First-principles data

formula & symmetry & case & theory & remark & result & measured \\
\hline
Ba4Ti3O10 & Fmm2 & V substituting for Ti (site 1 of 2), 1 in 6 & HSE & - & theoretical widest band gap in the vicinity of the Fermi level 2.429 eV; theoretical E$_{gap}$ (HOMO-LUMO) 2.429 eV; total magnetic moment per cell 1 Bohr magnetons; highest spin moment of any atom 0.833 Bohr magnetons & - \\
Mg$_4$Y$_5$Zn & P4/mmm & (101) surface plane, film 10.8 angstroms in thickness & r²SCAN+SOC & doubtful: it includes the strain energy of another functional's geometry & surface energy σ 1.1 J m⁻² & - \\
MnTeMoO$_6$ & P2$_1$2$_1$2 & free-standing 2D crystal, 1 monolayer & r²SCAN & not the ground state & EA 4.8 eV & - \\
ZrTiNb2N4 & P3m1 & O substituting for N (next to 3 Nb and 3 Ti), 1 in 16 & HSE & - & energy of substitution -1.5 eV & - \\
AgCuF$_6$ & P312 & - & r²SCAN+D4 & - & highest spin moment of any atom 1.060 Bohr magnetons & - \\
CsNiBr3 & P63/mmc & (11-20) surface, 14.8 Å film & GGA-PBEsol & - & total magnetic moment per atom 0.4 μ_B/atom & - \\
ScTiNi & Pnma & (001) surface plane, film 11.0 angstroms in thickness & HISS & - & density of states N(E) averaged over approximately E$_F$ ± 0.2 eV 0.535 states/eV per atom & - \\
Ga$_3$Al$_2$N$_2$P$_3$ & Cm & - & r²SCAN+D4 & - & average volume per atom 16 Å³/atom & - \\
MgFeF$_4$ & C2/c & (001) surface plane, film 7.1 angstroms in thickness & GGA-PBEsol & - & valence band maximum below the vacuum level 4.6 eV & - \\
Zr$_2$SSe$_2$Te & Cm & - & r²SCAN+D3(BJ) & - & average volume per atom 27 Å³/atom & - \\
RbTlZn$_2$Sb$_2$ & P$\bar{3}$m1 & neutral vacant rubidium site, calculated in a cell of 24 atoms & r²SCAN & - & average outward displacement of the defect's nearest neighbors -0.006 Å; maximum host-atom displacement 0.069 Å & - \\
Ni$_3$Cu$_3$S$_8$ & R$\bar{3}$m & lithium incorporated on the copper sublattice (6-fold site), 1/6 substitution & PBEsol+DMFT & - & largest long-lived d-shell local moment in the paramagnetic state 0.119 Bohr magnetons; maximum short-time (τ = 0) d-shell moment 1.123 Bohr magnetons & - \\
Co2CuAg4Al & P4mm & - & MACE-MPA-0 (machine-learned potential) & - & formation energy 0.1 eV atom⁻¹ & - \\
Bi2Se3 & R-3c & Ti substituting for Bi, 1 in 12 & r²SCAN & doubtful: the run may have ended in a false, metastable or unconverged electronic or spin state & theoretical widest band gap in the vicinity of the Fermi level 0.421 eV; theoretical E$_{gap}$ (HOMO-LUMO) 0.000 eV & undoped Bi2Se3 (tetradymite, R-3m): band gap 0.27 eV (298 K) \\
FeNiB & Pnma & oxygen incorporated on the boron sublattice, 1/8 substitution & r²SCAN+rVV10 & - & energy of substitution 0.6 eV & - \\
Ag$_2$Cr$_2$TiSe$_6$ & P$\bar{3}$1m & (10$\bar{1}$0) surface plane, film 10.8 angstroms in thickness & HSEsol & doubtful: this k-mesh is coarse for a metal & valence band maximum below the vacuum level 5.6 eV & - \\
Pt2AgS4 & I41/amd & Cl substituting for S, 1 in 16 & r²SCAN & - & energy of substitution -0.4 eV & - \\
CaPS$_3$ & - & neutral vacant calcium site in a sheet, calculated in a cell of 40 atoms & PBEsol+D3 & - & total magnetic moment per cell 2 Bohr magnetons; highest spin moment of any atom 0.172 Bohr magnetons & - \\
MnNiSn & F$\bar{4}$3m & (110) surface plane, film 4.1 angstroms in thickness & GGA-PBEsol & - & density of states N(E) averaged over approximately E$_F$ ± 0.2 eV 0.949 states/eV per atom; highest spin moment of any atom 3.602 Bohr magnetons & - \\
CaLaAuSn & F$\bar{4}$3m & antimony incorporated on the tin sublattice, 1/8 substitution & GGA-PBEsol & doubtful & energy of substitution -0.7 eV & - \\
MgCd$_2$O$_3$ & Cc & - & GGA-PBEsol & - & theoretical electronic band gap 0.6 eV & - \\
SrPtSb$_2$ & Cmcm & - & GGA-PBEsol & - & density of states N(E) averaged over approximately E$_F$ ± 0.4 eV 0.371 states/eV per atom & - \\
GaAl$_3$N$_2$P$_2$ & Cm & sulfur incorporated on the nitrogen sublattice (next to 3 Al and 1 Ga), 1/8 substitution & r²SCAN & - & lattice parameter a 13.14 Å; length of lattice vector b 3.525 Å; cell length c 6.093 Å; average nearest-neighbor distance at the 4-coordinate dopant site 2.420 Å; change in average atomic volume 4.202 % & - \\
TiBi & P4/nmm & sheet, 3 layers & r²SCAN & - & density of states N(E) averaged over approximately E$_F$ ± 0.2 eV 0.693 states/eV per atom & - \\
Sn$_3$Si$_7$ & Imm2 & neutral vacant silicon site (site 1 of 7), calculated in a cell of 30 atoms & HISS & - & density of states N(E) averaged over approximately E$_F$ ± 0.4 eV 0.157 states/eV per atom & - \\
AgBi$_2$Se$_3$Cl & P2$_1$/m & (010) surface plane, film 10.2 angstroms in thickness & MS1 & - & EA 4.0 eV & - \\
Rh$_2$PdSi$_2$ & P4/mbm & neutral silicon on the rhodium site, 30-atom cell, chemical potentials of the pure elements & HSE & doubtful: it includes the strain energy of another functional's geometry & formation energy 3.2 eV & - \\
Zr$_4$RuRh & P4/mmm & - & GGA-PBEsol & - & average volume per atom 19 Å³/atom & - \\
MgZn$_2$N$_2$ & P$\bar{3}$m1 & (11$\bar{2}$0) surface plane, film 8.3 angstroms in thickness & HISS & - & valence band maximum below the vacuum level 5.4 eV & - \\
Ba$_5$ZnIn$_2$ & - & slab cut parallel to the (010) plane, approximately 7 Å thick, indexed in the unit cell of the ordered structure & HSE & - & density of states N(E) averaged over approximately E$_F$ ± 0.2 eV 0.659 states/eV per atom & - \\
LiScF$_4$ & I4$_1$/a & (001) surface plane, film 5.0 angstroms in thickness & DFT-LDA & doubtful: it includes the strain energy of another functional's geometry & surface energy σ 0.7 J m⁻² & - \\
WCo$_5$Al$_4$ & P4/mmm & - & r²SCAN & - & formation energy -0.4 eV atom⁻¹ & - \\